DFT results

Within HSE06 with spin–orbit coupling, mobile electrons in rhombohedral BaCN2 (#167) is found to have a thermoelectric power (TEP) at 600 K with doping of 1e+18 per cubic centimetre of -556 μV K⁻¹, a thermoelectric power (TEP) at 600 K with doping of 1e+19 per cubic centimetre of -359 μV K⁻¹, a thermoelectric power (TEP) at 600 K with doping of 1e+20 per cubic centimetre of -173 μV K⁻¹ and a thermoelectric power (TEP) at 600 K with doping of 1e+21 per cubic centimetre of -40 μV K⁻¹.

Mobile electrons in monoclinic SnIrS (#14) was studied in HSE06 with spin–orbit coupling, where its thermoelectric power (TEP) at 600 K with doping of 1e+18 per cubic centimetre equals -606 μV K⁻¹, its thermoelectric power (TEP) at 600 K with doping of 1e+19 per cubic centimetre equals -417 μV K⁻¹, its thermoelectric power (TEP) at 600 K with doping of 1e+20 per cubic centimetre equals -231 μV K⁻¹ and its thermoelectric power (TEP) at 600 K with doping of 1e+21 per cubic centimetre equals -94 μV K⁻¹.

Mobile electrons in triclinic C14H16N2O8Zn (#2) was studied in HSE06 with spin–orbit coupling, where its thermoelectric power (TEP) at 600 K with doping of 1e+18 per cubic centimetre equals -676 μV K⁻¹, its thermoelectric power (TEP) at 600 K with doping of 1e+19 per cubic centimetre equals -478 μV K⁻¹, its thermoelectric power (TEP) at 600 K with doping of 1e+20 per cubic centimetre equals -280 μV K⁻¹ and its thermoelectric power (TEP) at 600 K with doping of 1e+21 per cubic centimetre equals -84 μV K⁻¹.

Within r²SCAN with spin–orbit coupling, electrons in Sr2MoO5 (P1) is found to have a thermoelectric power (TEP) at 600 K with doping of 1e+18 per cubic centimetre of -783 μV K⁻¹, a thermoelectric power (TEP) at 600 K with doping of 1e+19 per cubic centimetre of -585 μV K⁻¹, a thermoelectric power (TEP) at 600 K with doping of 1e+20 per cubic centimetre of -387 μV K⁻¹ and a thermoelectric power (TEP) at 600 K with doping of 1e+21 per cubic centimetre of -192 μV K⁻¹.

Within HSE06, holes in zircon-type HoPO4 is found to have a thermoelectric power (TEP) at 600 K with doping of 1e+18 per cubic centimetre of 811 μV K⁻¹, a thermoelectric power (TEP) at 600 K with doping of 1e+19 per cubic centimetre of 613 μV K⁻¹, a thermoelectric power (TEP) at 600 K with doping of 1e+20 per cubic centimetre of 416 μV K⁻¹ and a thermoelectric power (TEP) at 600 K with doping of 1e+21 per cubic centimetre of 236 μV K⁻¹.

Within r²SCAN with spin–orbit coupling, mobile electrons in monoclinic Sr2GeTe2S2 (#11) (remark: The undoped crystal's own electrons and holes change the coefficient by 10 μV/K or more up to 10¹⁹ per cm³ at 900 K, and the second set's often at heavier doping and lower temperature too. Those values hang on the gap, and on giving electrons and holes the same relaxation time. r2SCAN usually makes a gap too narrow. HSE06 gives these bands a gap of 0.99 eV) is found to have a thermoelectric power (TEP) at 600 K with doping of 1e+18 per cubic centimetre of -506 μV K⁻¹, a thermoelectric power (TEP) at 600 K with doping of 1e+19 per cubic centimetre of -317 μV K⁻¹, a thermoelectric power (TEP) at 600 K with doping of 1e+20 per cubic centimetre of -141 μV K⁻¹ and a thermoelectric power (TEP) at 600 K with doping of 1e+21 per cubic centimetre of -63 μV K⁻¹.

Mobile electrons in monoclinic Ag2In2SiSe6 (#9) was studied in HSE06 with spin–orbit coupling, where its thermoelectric power (TEP) at 600 K with doping of 1e+18 per cubic centimetre equals -363 μV K⁻¹, its thermoelectric power (TEP) at 600 K with doping of 1e+19 per cubic centimetre equals -178 μV K⁻¹ and its thermoelectric power (TEP) at 600 K with doping of 1e+20 per cubic centimetre equals -59 μV K⁻¹.

Within HSE06 with spin–orbit coupling, holes in kesterite Ag2ZnSnTe4 is found to have a thermoelectric power (TEP) at 600 K with doping of 1e+18 per cubic centimetre of 528 μV K⁻¹, a thermoelectric power (TEP) at 600 K with doping of 1e+19 per cubic centimetre of 335 μV K⁻¹, a thermoelectric power (TEP) at 600 K with doping of 1e+20 per cubic centimetre of 163 μV K⁻¹ and a thermoelectric power (TEP) at 600 K with doping of 1e+21 per cubic centimetre of 57 μV K⁻¹.